Calculated properties

According to LDA, cerium-doped ZrO2 in the polar Pca2_1 phase, Ce on 6.25% of cation sites ((001) film at +1% biaxial strain, one quasi-random Zr30Ce2O64 cell, uniform polarization reversal with the polar and spacer layers swapping roles) (remark: not checked against measurements) has a ferroelectric switching barrier of 32.1 meV per formula unit, an energy of the switched state relative to the initial state, with the dopant sites unchanged of 0.0 meV per formula unit and a half the switched polarization along c of 50.5 μC/cm2.
At the RPBE at r2SCAN's lattice level, the nitrogen interstitial in monoclinic ZrO2 (charge +1, C1 symmetry, local vibrational mode: the only one) (remark: its lab check passed, but had no case like this) shows a ν_harm of 851 cm^-1.
According to r²SCAN, Al on Ga's site next to N on O's site in InGaZnO4 in P2/m (Ga and Zn ordered in rows, charge +2, C1 but nearly Cs symmetry, local vibrational mode: the 4th highest of 4 found about its light atoms, mainly a stretch of Al-N) (remark: its lab check passed, but had no case like this; the defect has a further local mode, which wasn't calculated; may lie within the host's longitudinal optical band) has a Δω_harm (¹⁴N → ¹⁵N at the defect N) of -5.1 cm^-1.
According to GGA-PBEsol, H at the Ru(0001)/TiN(001) coincidence interface (one solute atom per 1.01 nm², matched at 16:11 surface cells, rotated by 4.3°, TiN strained by 3.1% and -0.2%) (remark: the same calculation in r2SCAN missed its lab check; an idealized interface, with no sites tried inside the TiN) has a ΔW_sep per solute atom (Rice-Wang), solute on the Ru fracture surface, negative for embrittlement of -0.77 eV.
At the r²SCAN level, interstitial Cu at the Σ5 (310)[001] symmetric tilt grain boundary in diamond-cubic Si (most stable interstitial site, charge 0, one solute atom per 0.94 nm²) (remark: not checked against measurements) shows a segregation energy relative to an interstitial site in bulk Si (negative = favorable segregation) of -0.37 eV.
According to PBE0-D3(BJ)//ωB97X-D3(BJ), the gas-phase ion-pair dissociation e⁻ + AsOI2 → AsOI⁺ + I⁻ + e⁻ (remark: not checked against measurements) has an E_th (thermochemical, 0 K) of 7.24 eV.
At the GGA-PBEsol level, the band of the bend of NH bonded to two Si (2 modes per cell) at the reacting site before the step N-H* + Si(nPr)Cl3 → N-Si(nPr)Cl2* + HCl on β-Si3N4(0001) with 6.0 NH2 and 6.0 NH per nm² (1.5 nm² cell) (remark: not checked against measurements) shows an IR band intensity per simulation cell (electric field along the surface normal) of 18 km/mol.
At the r2SCAN+rVV10 level, the cross-layer V_S–N_S complex in freestanding single-layer 2H-WS2 shows a q at E_F = E_VBM + E_g/2 of 0.00 e.
At the LAK on r2SCAN geometries level, an O atom (bonded to 2 In, 1 Ga and 1 Zn; 2.66 Å from the defect) at an O vacancy (charge 0; the missing O was bonded to 1 In and 2 Ga; nearest metals Ga at 1.6 Å, Ga at 1.6 Å, In at 2.1 Å, Zn at 3.2 Å and In at 3.2 Å) in amorphous In-Ga-Zn oxide (In:Ga:Zn = 2:1:1) (remark: such values missed their lab check; a learned potential made the glass) shows a ¹⁷O QCC (C_Q) of -1.91 MHz.
According to r2SCAN+rVV10, perovskite SmScO3 (stress-free, space group Pnma, pseudocubic axes a ≤ b ≤ c) has a unit cell parameter a of 3.971 Å, a b of 3.984 Å, a lattice constant c of 3.984 Å and a V/Z of 62.96 Å³.
At the PBEsol ΔSCF on r2SCAN geometries level, Ga on Zn's site next to Li on Zn's site in wurtzite ZnO in P63mc (charge 0, atom: Ga with 4 O at 1.84 to 1.89 Å, part of the defect) (remark: such values missed their lab check, which had only other elements) shows a ΔE_B(Ga 2p) relative to Ga_Zn (q = +1) of -0.49 eV.
At the rev-vdW-DF2//r2SCAN+rVV10 level, SiCl4 adsorbed on GaN(0001) with 3/4 ML Cl (three Cl per four top Ga atoms) (coverage 0.95 per nm², intact) (remark: not checked against measurements; the slab has an unscreened polarization field; a bond of the surface opens) shows an electronic adsorption energy ΔE_ads, exothermic negative of -0.31 eV.
At the r2SCAN+rVV10 level, ZrO2 with the monoclinic P21/c structure and dual cation substitution by Y (6.25%) and Ta (6.25%) (clamped to the polar phase's (001) plane at +2% biaxial strain, in its own lowest orientation, one quasi-random Zr28Y2Ta2O64 cell) shows an ECN of Y of 6.7, a mean bond length at Y sites of 2.252 Å, an ECN of Zr of 6.6, a mean bond length at Zr sites of 2.139 Å, an ECN of Ta of 6.4 and a mean bond length at Ta sites of 2.041 Å.
According to r2SCAN-D4//PBE0-D3(BJ), the gas-phase reaction MoO2I2 → MoO2I + I has a bond strength as the dissociation enthalpy at T = 298 K of 292.5 kJ mol⁻¹.
At the transition-state theory on r2SCAN+rVV10 level, the reaction O-H* + MoO2Br2 → O-MoO2Br* + HBr on Cu2O(100) with 5.6 bridging OH per nm² (a model of copper's native oxide) (1.43 nm² cell, gas at 10 Pa) (remark: this method missed its lab check on sticking probabilities; an electron probably moves on adsorption; the path was followed in a higher electronic state) shows an E_a(from adsorbed state, 250 °C) in the Arrhenius rate law of 0.74 eV, a log10 of the pre-exponential factor for the reaction from the adsorbed state in s⁻¹ at 250 °C of 13.0 and a log10 of the first-order rate constant for reaction of the adsorbed species, in s⁻¹, at 250 °C of 5.8.
At the HSE06 ΔSCF on r2SCAN+rVV10 geometries level, a C atom (bonded to 2 H and C, and to Al of the surface) of intact adsorbed AlEt3 on Al2O3 (amorphous, 7.2 surface F per nm²) (coverage 0.90 per nm²) (remark: its lab check passed, but had no case like this; one small patch, and a learned potential made the glass; the surface is metastable, as it has a lower form; partly dissociated, with a bond stretched by over 18%; a bond of the surface opens) shows a BE(C 1s) relative to E_vac of the surface prior to adsorption (single-line experimental calibration) of 290.46 eV.
At the ωB97X-D3(BJ) level, the metathesis reaction CuI + Al(CH3)3 → Cu(CH3) + Al(CH3)2I in the gas phase shows a r(Cu–I) of the reacting bond in the first reactant of 2.37 Å, a Mayer bond order of the first reactant's reacting copper–iodine bond of 1.04, a Hirshfeld partial charge on the Cu atom of the first reactant of 0.36 e, a r(Al-C) for the reacting bond of reactant 2 of 1.96 Å, a Mayer bond index for the Al-C bond that reacts in the second reactant of 1.05 and a net atomic charge of Al in the second reactant from Hirshfeld analysis of 0.59 e.
According to GGA-PBEsol, perovskite SrTiO3 with 1 Ba for Sr in 4 formula units ((001) film clamped to the lattice of SrRuO3, space group Pm, pseudocubic axes a ≤ b) (remark: not checked against measurements; for one orientation of the dopants; omits the quantum motion that keeps real SrTiO3 non-polar; includes local shifts around the defects) has a mean polar displacement Δ_Ti along a of 0.027 Å, a b component of the average Ti polar displacement of 0.027 Å and a mean polar displacement Δ_Ti along c of 0.098 Å.
According to HSE06+D3(BJ), an O vacancy near the interface of amorphous HfO2 on monolayer WSe2 (3.5 Å into the amorphous HfO2 from interface 2, at a site bonded to 4 Hf) (remark: one site in one model) has an integrated spin density in charge state 0 of 0.00 μB and a shortest Hf···Hf separation across the vacancy, charge state 0 of 3.07 Å.
According to transition-state theory on ωB97M-V//r2SCAN+rVV10 with a CCSD(T) cluster correction, the reaction O-AlMe(OiPr)* → O-AlHMe* + Me2C=O (β-hydride elimination; following O-H* + AlMe2(OiPr) → O-AlMe(OiPr)* + CH4; the grafted Al is bonded to one O and one OH of the surface) on silanol-terminated SiO2(101) in the α-cristobalite structure, α_OH = 4.9 OH/nm² (single silanols only) (1.63 nm² cell) (remark: not checked against measurements; a higher saddle may lie on the way; the products lie above the transition state) has a lg(k/s⁻¹) at 100 °C of -19.9, a lg(k/s⁻¹) at 200 °C of -12.8, a lg(k/s⁻¹) at 300 °C of -8.2 and a lg(k/s⁻¹) at 400 °C of -4.9.
At the rev-vdW-DF2 level, Ti(CH3CH(CH3)OH)(CH3CH(CH3)O)2N adsorbed on N/Ti-terminated TiN(100) shows a minimum adsorbate–surface Ti–N distance of 1.95 Å, a shortest bond between an Ti atom of the adsorbate and an Ti atom of the surface of 2.73 Å, a minimum adsorbate–surface O–Ti distance of 2.15 Å, a minimum adsorbate–surface N–Ti distance of 1.87 Å, a maximum C–C bond distance in the adsorbate of 1.53 Å and a longest titanium-oxygen bond length in the adsorbate of 2.44 Å.
At the LDA + Kubo-Greenwood on PBEsol geometries level, a random distribution of cobalt vacancies in CoAl in Pm-3m (11.8 per 100 lattice sites, or 24% of the Co sites, atoms at rest, averaged over directions) (remark: not checked against measurements) shows a residual (zero-temperature) resistivity of 104 micro-ohm cm and a ρ_res/c (c = defect concentration) of 8.8 μΩ cm per % of sites.
According to rev-vdW-DF2, the reaction CH3NCH* → CH3N* + CH* on Si/Ti-terminated C54-TiSi2(131) (axes a < b < c) (remark: not checked against measurements) has a reaction energy with each species adsorbed separately of -0.86 eV.
At the RPBE//rev-vdW-DF2 level, the reaction CH3O* → CH3* + O* on Si-terminated ZrSi2(021) (axes c < a < b) shows an activation barrier relative to the adsorbed reactant of 1.59 eV.
According to r2SCAN ΔSCF on r2SCAN+rVV10 geometries, a C atom (in C8H20HfN2; bonded to 2 H, N and C; one of 4 alike) of the adsorbed product of the step O-H* + O-Hf(NEt2)3* → (O)2Hf(NEt2)2* + HNEt2 (earlier: Hf(NEt2)4 binds at O-H and loses NEt2 as HNEt2) on hydroxylated m-HfO2(-111) slab with 2.3 singly coordinated and 2.3 bridge-bonded OH groups per nm² of surface (coverage 0.76 per nm²) (remark: not checked against measurements; the product may have lower forms) has a core-level C 1s binding-energy shift (relative to C bonded to 2 H, N and C in gaseous Hf(NEt2)4) of -0.50 eV, an initial-state part of the C 1s shift (relative to C bonded to 2 H, N and C in gaseous Hf(NEt2)4) of 0.39 eV and a final-state (screening) part of the C 1s shift (relative to C bonded to 2 H, N and C in gaseous Hf(NEt2)4) of -0.89 eV.
According to harmonic transition-state theory on r2SCAN+rVV10//rev-vdW-DF2, the reaction NH2NH* → NHNH* + H* on Ru(0001) (remark: the same calculation in rev-vdW-DF2 missed its lab check on barriers) has a log10(k_f/s⁻¹) at 200 °C of 1.8, a log10(k_f/s⁻¹) at 300 °C of 3.9, a log10(k_f/s⁻¹) at 400 °C of 5.4 and a base-10 logarithm of the per-site reverse rate constant in s⁻¹ at 300 °C and unit coverages of 1.6.
According to binary-encounter-Bethe (BEB) theory on Hartree-Fock orbitals with an ωB97M-V threshold, gaseous OsO2 (name: osmium dioxide) (remark: not checked against measurements; Hartree-Fock's electronic state may differ from DFT's) has a total electron-impact ionization cross section at 12 eV of 0.0952 Å², a total electron-impact ionization cross section at 15 eV of 0.578 Å², a total electron-impact ionization cross section at 20 eV of 1.91 Å², a total electron-impact ionization cross section at 30 eV of 4.12 Å², a total electron-impact ionization cross section at 50 eV of 6.13 Å² and a total electron-impact ionization cross section at 70 eV of 6.78 Å².
According to PBEsol ΔSCF on HSE06 geometries, a Zr atom (bonded to 6 O at 2.00 to 2.73 Å; 2.0 Å from the defect's centre; 0.5 Å into the amorphous ZrO2 from the interface) at an O vacancy (charge 0; 0.6 Å into the amorphous ZrO2 from the interface) in a stack of amorphous ZrO2 film on amorphous Al2O3 (remark: atoms' shifts narrowly missed their lab check; one small model of the interface) has a Zr 3d core-electron binding energy shift (ΔCEBE), zeroed at the interior average of the amorphous ZrO2 film without the defect of -0.39 eV, an initial-state component of the Zr 3d binding-energy shift, referenced to the average peak position inside the pristine a-ZrO2 of -0.04 eV and a screening contribution to the Zr 3d binding-energy shift with respect to the average inside the a-ZrO2 without the defect of -0.35 eV.
According to scalar-relativistic r2SCAN, a pair of neutral Cl and Pd atoms in vacuum (lowest electronic state found) has a highest occupied molecular orbital (HOMO) energy at r = 1.2 Å of -5.62 eV, a highest occupied molecular orbital (HOMO) energy at r = 1.3 Å of -5.52 eV, a highest occupied molecular orbital (HOMO) energy at r = 1.4 Å of -5.50 eV, a highest occupied molecular orbital (HOMO) energy at r = 1.5 Å of -5.52 eV, a highest occupied molecular orbital (HOMO) energy at r = 1.6 Å of -5.57 eV and a highest occupied molecular orbital (HOMO) energy at r = 1.8 Å of -5.63 eV.
According to PBE0-D3(BJ)//ωB97X-D3(BJ), the gas-phase dissociative ionization e⁻ + WOCl4(PMe3) → WOCl3(PMe3)⁺ + Cl + 2 e⁻ (remark: not checked against measurements) has an E_th (thermochemical, 0 K) of 9.50 eV.
According to rev-vdW-DF2, substitutional Rh at the Ni site 4.0 Å below the Ni/Si-terminated NiSi(111) surface (axes b < a < c) has a height of Rh relative to the top atomic plane of the clean surface of -3.94 Å, a Rh displacement from the ideal lattice site of 0.04 Å, a shortest Rh–Si distance of 2.34 Å, a shortest Rh–Ni distance of 2.70 Å, a Bader net atomic charge Q(Rh) of -1.12 e and a maximum displacement of the host atoms of 0.09 Å.
According to rev-vdW-DF2, SiOC(CH3)(CHC(CH3)(O)) adsorbed on the Mo (111) facet has a minimum adsorbate–surface C–Mo distance of 2.30 Å, a minimum adsorbate–surface O–Mo distance of 2.14 Å, a minimum adsorbate–surface Si–Mo distance of 2.54 Å, a maximum C–C bond distance in the adsorbate of 1.51 Å, a longest carbon-oxygen bond length in the adsorbate of 1.42 Å and an O–Si bond distance in the adsorbate of 1.89 Å.